First-principles data

compound  symmetry  system  method  remark  density of electronic states g(E) within roughly 0.4 eV on either side of the Fermi level [states/eV per atom]
IrS2 (iridium(IV) sulfide)  Pa-3  Ru-on-Ir substitution (RuIr), site fraction 1/8  r2SCAN  doubtful  0.612
Ag3AsO4  P-43n  -  r2SCAN  -  0.054
Cu3Zn  P-6m2  -  optB88-vdW  -  0.303
ordered Hf0.2Ti0.8N  R-3m  Na-on-Hf substitution (NaHf), site fraction 1/4  r2SCAN  -  0.370